{"compound": "beta-Si3N4", "space_group": "P63/m", "system": "Re on Si's site, net spin 0 μB at charge -3 and 1 μB at charge -4", "method": "DFT (r2SCAN)", "remark": "one charge is never the lowest (negative U); an unsure charge correction; this method missed its lab check", "(3-/4-) CTL above the VBM [eV]": 4.68, "(3-/4-) CTL below the CBM [eV]": 0.31}
{"compound": "InAl7N8", "space_group": "Cm", "system": "interstitial Ru, an ordered alloy", "method": "G0W0@r²SCAN + r²SCAN relaxation energies", "remark": "a lower state may be missing; less sure for a partly filled d or f shell; an unsure finite-size correction; the host's gap may be too narrow; not converged with the cell's size; not checked against measurements", "(3+/2+) CTL above the VBM [eV]": 0.76, "(2+/+) CTL above the VBM [eV]": 3.40}
{"compound": "elemental silicon-I", "system": "C_{Si}-Au_{Si} associate, net magnetization 1 μB (q = 0), 2 μB (q = -1)", "method": "HISS", "remark": "the spin is unsure; this method missed its lab check", "(0/-) CTL above the VBM [eV]": 0.73, "(0/-) CTL below the CBM [eV]": 0.69}
{"compound": "4H-SiC", "space_group": "P63mc", "system": "Cu on Si's site, on the 2b site with 4 C neighbours at a mean 1.89 Å", "method": "r²SCAN with HSE06 band edges", "remark": "less sure for a partly filled d or f shell; an unsure finite-size correction; the host's gap may be too narrow; this method missed its lab check", "(2-/3-) CTL above the VBM [eV]": 2.82, "(2-/3-) CTL below the CBM [eV]": 0.32}